Q: What does HSE give for CdPbSeTe (P4/nmm)?
A: The computed band gap is 0.55 eV.

Q: What does HSE give for Cd3HgS4 (Amm2) ((010) biaxial strain, ε = +0.75%)?
A: The volume is 27.2 Å^3/atom.

Q: What does r²SCAN give for Ti2PdSb3 (P-4m2)?
A: The volume is 20.3 Å^3/atom.

Q: What does r²SCAN give for LaPbBi2 (P4/mmm)?
A: The formation energy per atom is -0.61 eV per atom.